Calculated properties

| Formula | Space group | Case | Functional | Remark | Result |
|---|---|---|---|---|---|
| dinickel silicide (Ni2Si) | Pnma | (102)-oriented surface, outer planes as cut: Si/Si/Si/Ni at depths of 0.0/0.1/0.2/0.4 Å, axes: 5.0 × 3.7 × 7.0 Å | optB88-vdW//rev-vdW-DF2 | not checked against measurements | γ_surf (at mid-range chemical potentials) 2.0 J m⁻² |
| a free-standing (111) film of 4 cation layers cut from cubic (Fm-3m) ZrO2 | - | bare, held to its symmetry | r2SCAN+rVV10 | not checked against measurements; keeps its phase only while its symmetry is held | γ_surf (mean of both faces) 1.3 J m⁻²; energy difference E − Em (m: bulk monoclinic P21/c phase) 581.0 meV per cation; energy relative to the most stable structure found for this film 27 meV per cation; vacuum-level difference ΔE_vac between the two sides (absolute value) 0.00 eV |